HSE06+D3(BJ) run on Zr₂SSeTe₂ (space group P3m1), -1% [112̄0] uniaxial strain finished: density of states within about 0.2 eV of the Fermi level = 0.128 states/eV per atom, energy relative to the unstrained cell = 0.765 meV/atom, uniaxial stress, positive in tension = -0.943 GPa
WC run on LaPt₂AgSi₂ (space group P3̄m1) finished: density of states within about 0.2 eV of the Fermi level = 0.561 states/eV per atom
PBEsol run on MgFeF₆ (space group R3̄) (remark: doubtful: two programs disagree under PBEsol) finished: magnetic moment = 0.5 μB/atom
r2SCAN run on Cd₂Hg₂S₃Te (space group Pc) finished: hole mass (harmonic mean over directions) = 0.215 m_e, highest zone-centre vibration of the computed cell = 278.1 cm⁻¹, energy of mixing from Hg4S3Te and Cd4S3Te in the Pmn21 structure = 3.487 meV/atom
PBEsol run on In₅PSb₄ (space group R3m), (0001) biaxial strain, ε = +1.5% finished: density of states within about 0.2 eV of the Fermi level = 0.060 states/eV per atom, energy relative to the unstrained cell = 4.140 meV/atom, mean in-plane stress, positive in tension = 1.316 GPa
HISS run on Cs4Zn2SnSi (space group Amm2) finished: electron effective mass = 0.43 m_e
HSE06 run on ScCu₂Ga₄ (space group R3̄m) finished: formation energy = -0.3 eV/atom
r2SCAN run on Sr₂PbO₄ (space group Cmce), in the unit cell of Sr₂SnO₄ finished: mean distance to the nearest neighbour = 2.172 Å, mean distance from the Pb site to its 6 nearest neighbours = 2.104 Å
r²SCAN+SOC run on IrCo₇ (space group Fm3̄m) finished: magnetic moment = 1.8 μB/atom
SevenNet-l3i5 (machine-learned potential) run on Sc₃S₄ (space group C2/m) finished: formation energy = -2.0 eV/atom
PBEsol run on B₅N₂P₂As (space group I4̄m2), -1% [001] uniaxial strain finished: volume = 9 Å³/atom
PBEsol+D3 run on Ba3La4O9 (space group R3) finished: formation energy = -3.3 eV/atom
PBEsol+DMFT run on NbPtGa (space group F4̄3m), +1% [001] uniaxial strain finished: largest lasting moment of a d shell in the paramagnet = 0.000 μB, largest instantaneous moment of a d shell = 1.724 μB
MACE-MPA-0 (machine-learned potential) run on Na₃LiSe₂ (space group P4̄m2) finished: formation energy = -1.1 eV/atom
r2SCAN run on Hf₂Ti₂P (space group P3̄m1) (remark: without LO-TO splitting) finished: highest zone-center phonon = 385 cm-1
r2SCAN run on InGa2Sb3 (space group C2221) finished: lowest optical phonon at the zone centre (negative if imaginary) = 44.82 cm⁻¹, mean lattice thermal conductivity at 300 K = 13.97 W/(m K), mean lattice thermal conductivity at 300 K with a single isotope of each element = 14.09 W/(m K)